[vdW-DF3-opt2] Zr2InN (R-3m), (11-20) surface plane, 9.8 Å film: electron work function = 3.64 eV
[r2SCAN] Zr2ZnSi (Amm2), (010) surface plane, 9.5 Å film: electron work function = 3.81 eV
[vdW-DF-C09] MgLa2Cu2 (P4/mbm), (101) surface plane, 7.0 Å film: electron work function = 2.34 eV
[rev-vdW-DF2] HfZr2TiN4 (P3m1), (11-20) surface plane, 4.6 Å film: electron work function = 3.73 eV
[LDA] Y5SiSe5 (C2/m), (100) surface plane, 6.1 Å film: electron work function = 3.84 eV
[r2SCAN] NbInS2, (11-20)-cut slab, about 8 Å thick, with Ta for the outermost Nb: electron work function = 4.13 eV
[r2SCAN] TaAl (I41/amd), (001) surface plane, 10.7 Å film: electron work function = 4.14 eV
[HSE06] Fe2Co3, (0001)-cut slab, about 8 Å thick ({111} on the underlying cubic axes), with Ni for the outermost Co (remark: doubtful: the result may owe much to the strain of another method's geometry): electron work function = 4.08 eV
[PBEsol] WMo9 (P4/mmm), (110) surface plane, 6.6 Å film: electron work function = 4.79 eV
[optB88-vdW] ZrNb2CN2 (P-3m1), (10-10) surface plane, 8.2 Å film: electron work function = 4.32 eV
[LDA] Hf2SSe3, As atom occupying a S lattice site in a sheet, 25% As (remark: doubtful): electron work function = 6.03 eV
[HSE06] WMo (Fd-3m), (111) surface plane, 14.5 Å film: electron work function = 4.24 eV
[rMS-RPBEl] arsenopyrite-type IrN2, (010) surface plane, 9.8 Å film: electron work function = 4.57 eV
[r²SCAN+rVV10] CrRu3 (Pmmn), (001) surface plane, 9.2 Å film: electron work function = 4.74 eV
[PBEsol] HfTaNiSi2 (C2/m), (010) surface plane, 3.8 Å film: electron work function = 4.50 eV
[HSE06] Co2Pd2Ni (R3m), (11-20) surface, 5.2 Å film (remark: doubtful: the run may have ended in a false, metastable or unconverged electronic or spin state): electron work function = 4.48 eV